With HSE03, we obtain for CoCr<sub>2</sub>Ge (P4/mmm) a wavenumber of the lowest-lying optical phonon at the Brillouin zone centre (negative if imaginary) of 93.12 1/cm.